Computed values

Crystal & Symmetry & Case & Method & Density of states N(E) averaged over approximately E$_{F}$ ± 0.2 eV [states/eV per atom] & Largest atomic spin magnetic moment [μ_B] & Energy relative to the unstrained structure [meV per atom] & Stress along the uniaxial loading direction (positive for tension) [GPa] \\
\hline
cubic IrMn$_{7}$ & Fm-3m & under uniaxial strain of +1% in the [001] direction & PBEsol & 1.525 & 0.000 & 0.910 & 2.873 \\